Task: estimate the DFT-r2SCAN result for tetragonal Sn$_{2}$GeSiAs$_{4}$ (I-42m, no. 121).
Answer: calculated band-gap energy 0.00 eV

Task: estimate the DFT-PBEsol result for LaAuSn (P63mc) (-1% biaxial strain in the (0001) plane).
Answer: strain-induced change in total energy 2.518 meV/atom and mean biaxial stress (tension positive) -1.602 GPa

Q: What does r²SCAN+D3(BJ) give for rhombohedral InGa$_{4}$AsBi$_{4}$ (R3m, no. 160)?
A: The mean density of states in a window of roughly ±0.2 eV centred on E$_{F}$ is 0.107 states/eV per atom.

Q: What does DFT-HSE06 give for trigonal barium disilicide (+2.4% [0001] uniaxial strain)?
A: The mean density of states in a window of roughly ±0.2 eV centred on E$_{F}$ is 0.184 states/eV per atom, the ⟨v$_{F}$⟩ is 6.044 10⁵ m/s, the strain-induced change in total energy is 3.483 meV/atom and the σ$_{uniaxial}$ (tensile > 0) is 1.863 GPa.

Task: estimate the SCAN+rVV10 result for rhombohedral TaS (tantalum monosulfide) (R-3m, no. 166).
Answer: V/N 15.3 Å3/atom

Q: What does DFT-PBEsol give for orthorhombic B$_{4}$PAsSb$_{2}$ (Pmm2, no. 25)?
A: The K$_{0}$ is 126 GPa.

Q: What does MACE-MPA-0 (machine-learned potential) give for MnHfO3 (R-3) (remark: without LO-TO splitting)?
A: The top zone-centre optical mode is 595 cm-1.

Q: What does DFT-HSE06 give for rhombohedral VTiC$_{2}$ (R3m, no. 160)?
A: The formation energy is -0.58 eV atom⁻¹.

Q: What does DFT-HSE06 give for tetragonal RuCa$_{2}$N$_{2}$ (I4/mmm, no. 139) (remark: doubtful: it includes the strain energy of another functional's geometry)?
A: The formation energy is -0.58 eV atom⁻¹.

Task: estimate the DFT-r2SCAN result for hexagonal Al$_{2}$CuAuO$_{4}$ (P-6m2, no. 187).
Answer: mass density 7.462 g/cm³, mean NN distance 1.917 angstrom, lattice constant a 2.875 angstrom, unit-cell parameter c 11.76 angstrom and mean distance between the aluminum site and the 6 closest atoms 1.914 angstrom

Q: What does DFT-r2SCAN give for triclinic Ru$_{3}$As$_{7}$P$_{5}$ (P1, no. 1) (+1% [010] uniaxial strain) (remark: doubtful)?
A: The ε(0) is 21.6.

Task: estimate the r²SCAN+rVV10 result for tetragonal SnPb$_{3}$Te$_{4}$ (P4/mmm, no. 123) (remark: doubtful: it includes the strain energy of another functional's geometry).
Answer: formation energy -0.45 eV atom⁻¹